Formula, Space group, System, Theory, Remark, "Spectral width of the emission at T = 300 K (e⁻ capture, initial q = -1) [eV]"
GaSe2, "P1, no. 1", "gallium vacancy (VGa), site 1a at 0 0 0", r2SCAN+rVV10 with HSE06 band edges, further charges may be stable, 0.26